r2SCAN on HSE06 geometries predicts that the complex formed by a Ga dopant on an Al site and interstitial N (Ga_Al–N_i) in AlN (charge +1, spin 1, about Cs symmetry, nucleus: N with 3 Al at 1.87 to 1.91 Å and 1 Ga at 1.89 Å, 2.85 Å from the atom with the most spin, mean of 2 alike) has a ¹⁴N NQCC of 1.22 MHz and a site spin magnetisation (Voronoi-cell integration) of 0.035 electrons.
r2SCAN on HSE06 geometries gives the complex formed by an Al dopant on a Ga site and a Zn dopant on a Ga site (Al_Ga–Zn_Ga) in GaN (charge 0, spin 1/2, about C1 symmetry, nucleus: N with 3 Ga at 1.91 to 1.95 Å and 1 Zn at 1.98 Å, 3.34 Å from the atom with the most spin) (remark: the sign means little, as η is near 1) a ¹⁴N NQCC of -0.72 MHz.
r2SCAN on HSE06 geometries gives the complex formed by an Al dopant on a Ge site and a N dopant on an O site (Al_Ge–N_O) in α-quartz GeO2 (charge +1, spin 1/2, about C1 symmetry, nucleus: N with 1 O at 1.33 Å, 1 Ge at 1.92 Å and 1 Al at 1.94 Å, part of the defect and with the most spin) a ¹⁴N NQCC of 4.76 MHz and a site spin magnetisation (Voronoi-cell integration) of 0.662 electrons.
r2SCAN on HSE06 geometries predicts that the complex formed by an O dopant on a N site and an O dopant on a N site (O_N–O_N) in hexagonal BN (at the measured lattice, charge +1, spin 1/2, about Cs symmetry, nucleus: N with 3 B at 1.45 Å, 3.9 Å from the atom with the most spin, mean of 2 alike) has a ¹⁴N NQCC of -0.05 MHz and a site spin magnetisation (Voronoi-cell integration) of 0.002 electrons.
r2SCAN on HSE06 geometries gives Hf on Si's site next to Hf on Si's site in beta-Si3N4 [P63/m] (charge -1, spin 1/2, about C1 symmetry, nucleus: N with 2 Si at 1.67 to 1.68 Å and 1 Hf at 2.02 Å, 2.02 Å from the atom with the most spin) a ¹⁴N NQCC of 1.40 MHz and a site spin magnetisation (Voronoi-cell integration) of 0.058 electrons.
r2SCAN on HSE06 geometries gives the complex formed by a Mg dopant on a Hf site and a N dopant on an O site (Mg_Hf–N_O) in baddeleyite-type HfO2 (charge 0, spin 1/2, on the O site with 3 Hf at a mean 2.08 Å, about C1 symmetry, nucleus: N with 1 O at 1.37 Å, 2 Hf at 2.21 to 2.24 Å and 1 Mg at 2.37 Å, part of the defect and with the most spin) a ¹⁴N NQCC of -6.68 MHz and a site spin magnetisation (Voronoi-cell integration) of 0.696 electrons.
r2SCAN on HSE06 geometries predicts that N on As's site next to Se on As's site in zinc-blende GaAs [F-43m] (charge 0, spin 1/2, about Cs symmetry, nucleus: N with 4 Ga at 2.04 to 2.07 Å, part of the defect, 2.04 Å from the atom with the most spin) (remark: this charge is never the stable one; the cell is far too small for this state) has a ¹⁴N NQCC of -0.15 MHz and a site spin magnetisation (Voronoi-cell integration) of 0.067 electrons.